ZnCdSeTe (112̄0) (R3m, #160), 8.6 Å thick film
functional: hybrid DFT (HSE06)
electron affinity (EA): 3.6 eV

Hg (P6/mmm), (11-20) surface, 5.6 Å film
functional: PET-OMat-S (machine-learned potential)
surface energy per unit area: 0.0 J/m2

CsInSe3 (P21/c), (010) surface, 11.8 Å film
functional: DFT (PBEsol)
mean nearest-neighbour distance: 2.708 angstrom
geometric slab thickness excluding atomic radii: 10.68 angstrom
closest atom–atom distance: 2.384 angstrom

HfPbS₃ (010) (Pnma, #62), 5.7 Å thick film
functional: HSE06@PBE
theoretical smallest direct gap: 2.784 eV

AuCa₂N (P2₁/m, #11), neutral Ca vacancy defect (15-fold site), calculated in a cell of 32 atoms
functional: DFT (PBEsol)
average displacement of first-nearest-neighbor atoms away from the defect site: 0.301 angstrom
largest displacement of a host atom: 1.041 angstrom

AlGa₂In₃P₆ (Cm, #8), N atom occupying a P lattice site (site 4 of 6), 1 of 18 replaced
functional: DFT (r2SCAN)
theoretical maximum gap around the Fermi energy: 1.107 eV
theoretical HOMO-LUMO energy gap ΔE_HL: 1.107 eV

Al₃ScO₆ (Cm, #8)
functional: DFT (LDA)
theoretical maximum gap around the Fermi energy: 4.219 eV
theoretical HOMO-LUMO energy gap ΔE_HL: 4.219 eV

Hf2CN (P4/mmm)
functional: DFT (r2SCAN)
bulk modulus: 265 GPa

CdCl₂ (R3̄m, #166), freestanding sheet, 2 monolayers
functional: DFT (r2SCAN)
electron affinity (EA): 3.9 eV

La₇CaSr₆ (Pm, #6)
functional: WC
electronic DOS in a window of about ±0.4 eV centered on the Fermi energy: 1.419 states/eV per atom
ΔH_mix relative to Sr₃Ca₄ (R3m) and Sr₃La₄ (R3m): 15.36 meV/atom

WPO₅ (P4/nmm, #129)
functional: DFT (r2SCAN)
E_f: -2.3 eV per atom

zinc-blende GaAs (F-43m), (110) surface, 6.1 Å film
functional: DFT (PBEsol)
electron affinity (EA): 4.7 eV
experiment: electron affinity 4.07 eV (single crystal, (110) face, photoelectric threshold minus gap)

AlNiCo₂ (100) (I4/mmm, #139), 3.5 Å thick film
functional: EAM (force field)
surface energy per unit area: 1.7 J/m2

zinc-blende CdTe (F-43m)
functional: MACE-MPA-0 (machine-learned potential)
bulk modulus: 33 GPa
experiment: bulk modulus 42.5 GPa (zincblende, ultrasonic)

LaOBiSe₂, freestanding sheet
functional: DFT (PBE)
E_f: -1.7 eV per atom

BiMg (P6̄m2, #187), In atom occupying a Bi lattice site, (0001)-oriented, in-plane biaxial strain of +1%, 1 of 18 sites doped
functional: DFT (PBE)
remark: doubtful: it includes the strain energy of another functional's geometry
ΔE_sub: -0.2 eV

CsMo3Se3 (P63/m), Te substituting for Se, 1 in 12
functional: DFT (PBEsol)
length of lattice vector a: 9.627 angstrom
c-axis length: 4.479 angstrom
avg. dopant–NN distance (4 neighbors): 2.812 angstrom
ΔV_atom/V_atom: 1.364 %

3C-SiC (F-43m), B substituting for Si, 1 in 16
functional: DFT (r2SCAN)
remark: doubtful: it includes the strain energy of another functional's geometry
ΔE_sub: 2.6 eV

SiSn (P3m1), As substituting for Sn (next to 3 Si and 1 Sn), 1 in 12
functional: MACE-MPA-0 (machine-learned potential)
ΔE_sub: -0.1 eV

Co₂C (001) (Pnnm, #58), 7.1 Å thick film
functional: RPBE
workfunction: 4.5 eV

Sn3Ge2SiN8 (Pm), C substituting for N (site 8 of 8), 12.5% C
functional: DFT (PBEsol)
length of lattice vector a: 8.313 angstrom
cell length b: 3.233 angstrom
c-axis length: 8.468 angstrom
mean nearest-neighbor distance d_NN of the dopant site: 1.837 angstrom
ΔV_atom/V_atom: 1.823 %

Zn2InAl3O8 (P1), neutral O vacancy (site 8 of 8), 28-atom cell, from the pure elements
functional: MACE-MPA-0 (machine-learned potential)
defect formation enthalpy ΔH_f: 4.5 eV

B2Al2P3As (Amm2)
functional: DFT (PBEsol)
theoretical energy gap: 0.3 eV

Ni2Ge (P63/mmc), (10-10) surface, 14.0 Å film
functional: PET-OMat-S (machine-learned potential)
surface energy per unit area: 1.6 J/m2

ordered AlSe₀.₅S₀.₅ (R3m, #160), freestanding sheet, 3 monolayers
functional: HSE06@PBE
remark: doubtful
VBM depth below vacuum: 6.1 eV

AlGaBAs₃ (C222₁, #20), Si atom occupying a B lattice site, 1 of 4 replaced
functional: revPBE
remark: doubtful: it includes the strain energy of another functional's geometry
ΔE_sub: 0.4 eV

Pt₂TiTe₂Se₄, freestanding sheet
functional: DFT (PBE)
remark: doubtful
electron affinity (EA): 4.3 eV

TaS2, neutral S vacancy in a sheet, under +4% of biaxial strain in its plane, 36-atom cell
functional: WC
maximum local spin moment: 0.003 μ_B

alpha-quartz SiO2 (P3121)
functional: rSCAN
theoretical maximum gap around the Fermi energy: 6.333 eV
theoretical HOMO-LUMO energy gap ΔE_HL: 6.333 eV
experiment: band gap 9.0 eV (quartz, approximate)

KI (Fm3̄m, #225), neutral interstitial O, calculated in a cell of 32 atoms
functional: DFT (PBEsol)
largest displacement of a host atom: 0.687 angstrom

ordered Sn₀.₅Si₀.₅O₂ (010) (Cmmm, #65), 16.3 Å thick film
functional: DFT (PBEsol)
theoretical smallest direct gap: 1.393 eV

MnSe (C2/m, #12), I atom occupying a Se lattice site, (112̄0)-oriented, in-plane biaxial strain of +2%, 1 of 18 sites doped
functional: DFT (PBEsol)
length of lattice vector a: 6.596 angstrom
cell length b: 3.702 angstrom
c-axis length: 3.813 angstrom
avg. dopant–NN distance (6 neighbors): 2.937 angstrom
ΔV_atom/V_atom: 0.204 %